[N12] PdAu2In4 [R-3m]: density of states within about 0.2 eV of the Fermi level = 0.382 states/eV per atom
[HISS] indium bismuth selenide (In2BiSe) [No. 123]: volume = 27 Å³ per atom